Calculated properties

Within r²SCAN+U, CoHPO4·H2O [R-3] is found to have a Co-site V_zz of 8.90 ×10²¹ V/m², an EFG asymmetry parameter η at the Co site of 0.53, a magnitude of the Co quadrupole coupling constant of 90.4 MHz, a highest pure quadrupole resonance frequency of cobalt of 18.8 MHz, a P-site V_zz of 3.64 ×10²¹ V/m² and an EFG asymmetry parameter η at the P site of 0.11.